According to DFT-r2SCAN, a rock salt CaO(110) slab [Fm-3m] (6.8 Å film) (remark: doubtful: it includes the strain energy of another functional's geometry) has a specific surface energy of 1.63 J/m^2. Experiment gives CaO (Fm-3m) a mean surface energy of 1.31 J/m² (heat of solution).